- m-zirconium(IV) oxide, vacancy-Ge pair (VO–GeZr), charge +2, on the O site with 3 Zr at 2.05 to 2.16 Å, atom: Zr with 6 O at 2.03 to 2.24 Å, 2.2 Å from the defect: r2SCAN ΔSCF (remark: such values missed their lab check, which had only other elements) Zr 3d core-level shift relative to the perfect crystal 0.59 eV, Zr 3d BE shift due to initial-state effects, relative to the perfect lattice 0.59 eV, final-state contribution to the Zr 3d core-level shift relative to the perfect crystal 0.00 eV